Calculated properties

GaTeS (space group Cmcm, No. 63), P = 4.5 GPa | GGA-PBEsol (remark: without LO-TO splitting) | highest zone-center phonon 291 cm-1